DFT results

With vdW-DF-cx, we obtain for Ge4SPoTe2 (Fmm2, #42) a computed direct band gap of 0.197 eV.